the orthorhombic Y₃GaS(100) surface (Cmcm) (top layer Y₃GaS, then Y₃GaS) was studied in r²SCAN+rVV10, where its WF equals 3.14 eV.
Within r2SCAN meta-GGA, orthorhombic HfTi₃Se (Pnma) is found to have a mean atomic volume of 17.6 Å³ per atom.
Within r2SCAN meta-GGA, the orthorhombic Y₃GaO(001) surface (Cmcm) (top layer YGa, then Y) is found to have a WF of 3.34 eV.
Within r2SCAN meta-GGA, the D03 Fe₃Ga(111) surface (Fm3̄m) (top layer half a layer of Fe, then Fe and Ga) is found to have a WF of 3.89 eV.
Within HSE06 hybrid DFT, a random alloy of Cu0.625Ag0.375AlS2 (I-42d) is found to have a calculated fundamental gap including spin–orbit effects of 3.01 eV and a calculated band-gap bowing of 0.59 eV.
Within r2SCAN meta-GGA, the (101) surface of CaCuF4 (I4/mcm) (ending in F over Cu, from the bulk band edges) is found to have an E_vac − E_VBM of 7.48 eV.
In the lab, CdS (P63mc) shows a defect level below the conduction band of 32.7 meV, or 0.0327 eV (for Cl, donor, S site). Cl on S's site in wurtzite CdS (P63mc) was studied in r²SCAN+rVV10 with HSE06 band edges (remark: further charges may be stable), where its transition level ε(+/0) measured from the VBM equals 2.20 eV and its transition level ε(+/0) measured down from the CBM equals 0.03 eV.
F on O's site in BaSr2MgSi2O8 (P-3m1) (site 2d at 1/3 2/3 1.0) was studied in r²SCAN with HSE06 band edges, where its transition level ε(+/−) measured from the VBM equals 5.21 eV and its transition level ε(+/−) measured down from the CBM equals 1.45 eV.
the triclinic Cr₄Al₁₁(100) surface (P1̄) (top layer half a layer of Al, then Al and 2 Al) was studied in r2SCAN meta-GGA, where its WF equals 4.28 eV.
Within HSE06 hybrid DFT, the complex formed by N replacing Se and Re replacing W in 2H-WSe₂ (remark: at or just beyond a band edge in HSE06) is found to have a transition level ε(+/0) measured from the VBM of -0.04 eV, a transition level ε(+/0) measured down from the CBM of 1.48 eV, a transition level ε(0/−) measured from the VBM of 1.45 eV and a transition level ε(0/−) measured down from the CBM of 0.00 eV.
A F vacancy in rhombohedral SrCaF₄ (R3̄m) (crystallographic site 6c, frac. coords. [0, 0, 0.13]) was studied in HSE06 hybrid DFT, where its transition level ε(+/0) measured from the VBM equals 7.67 eV, its transition level ε(+/0) measured down from the CBM equals 1.36 eV, its transition level ε(0/−) measured from the VBM equals 8.51 eV and its transition level ε(0/−) measured down from the CBM equals 0.53 eV.
As vacancy in ZnAs (Pbca) was studied in r²SCAN with HSE06 band edges, where its no. of unpaired electrons for defect charge +1 equals 0.00, its no. of unpaired electrons for defect charge -1 equals 0.00, its no. of unpaired electrons for defect charge -2 equals 1 and its no. of unpaired electrons for defect charge -3 equals 0.00.